First-principles data

## MoRh<sub>3</sub>Zn<sub>2</sub> (110) [P4/mmm, No. 123], thickness t = 8.0 Å
GGA-PBEsol results
density of states within about 0.2 eV of the Fermi energy: 0.640 states/eV per atom

## NiAuSn<sub>2</sub> (100) [Pmmn, No. 59], thickness t = 7.7 Å
HSE results
density of states within about 0.2 eV of the Fermi energy: 0.415 states/eV per atom

## Ti<sub>3</sub>RuZn<sub>2</sub>, film, in (101) orientation,, ~9 Å thick ({310} of the parent cubic lattice), outermost Ti replaced by Hf
r²SCAN results
density of states within about 0.2 eV of the Fermi energy: 0.548 states/eV per atom
spin polarization around the Fermi energy: -23.00 %
maximum atom-resolved spin moment: 1.197 μB

## PrIrGe [Pnma], (010) surface, 4.4 Å film
GAM results
density of states within about 0.2 eV of the Fermi energy: 2.570 states/eV per atom
spin polarization around the Fermi energy: 84.92 %
maximum atom-resolved spin moment: 2.378 μB

## MoCo2Al [P4/mmm], (110) surface, 7.6 Å film
HISS results
density of states within about 0.2 eV of the Fermi energy: 0.416 states/eV per atom

## ZnInF<sub>6</sub> (11-20) [R-3, No. 148], thickness t = 10.5 Å
r2SCAN+rVV10+SOC results
density of states within about 0.2 eV of the Fermi energy: 0.786 states/eV per atom

## YRh4Ge2 [P42/mnm], (001) surface, 3.8 Å film
GGA-PBEsol results
density of states within about 0.2 eV of the Fermi energy: 0.726 states/eV per atom

## lanthanum monoxide (110) [I-43m, No. 217], thickness t = 10.5 Å
r²SCAN results
density of states within about 0.2 eV of the Fermi energy: 0.663 states/eV per atom

## MoRu2 [P63/mmc], (0001) surface, 19.6 Å film
rMS-RPBEl results
density of states within about 0.2 eV of the Fermi energy: 1.023 states/eV per atom

## NbPd<sub>2</sub>, film, in (110) orientation,, approximately 9 Å thick, with Ti on the outermost Nb sites
HSE12s results
density of states within about 0.2 eV of the Fermi energy: 0.441 states/eV per atom

## Ti<sub>4</sub>NbGa<sub>3</sub> (101) [I4/mcm, No. 140], thickness t = 6.7 Å
r²SCAN results
density of states within about 0.2 eV of the Fermi energy: 0.815 states/eV per atom
spin polarization around the Fermi energy: 5.39 %
maximum atom-resolved spin moment: 1.102 μB

## Nb<sub>5</sub>Ge (010) [Cmmm, No. 65], thickness t = 6.8 Å
vdW-DF3-opt1 results
density of states within about 0.2 eV of the Fermi energy: 1.151 states/eV per atom